Calculated properties

4H-silicon carbide, complex of N on the C site and interstitial H, in its lowest form at each charge by HSE06 (remark: not checked against measurements) → defect relaxation volume for q = 0 -0.2 Å3, dE_f/dε for biaxial strain in the (001) plane, tension positive, q = 0 29 meV/%, strain sensitivity of the defect formation energy under [100] uniaxial tensile stress, signed minimum over orientations (q = 0) 1 meV/%, dE_f/dε for uniaxial stress ∥ [100] (ε > 0 in tension, q = 0, max. over orientations) 33 meV/%
a-InGaZnO (In:Ga:Zn = 1:4:1), O atom (bonded to 1 In and 2 Ga at 1.79 to 2.11 Å), defect-free, quenched sample 3 by HSE06 on r2SCAN geometries (remark: such values missed their lab check; a learned potential made the glass) → NQCC C_Q for ¹⁷O 4.43 MHz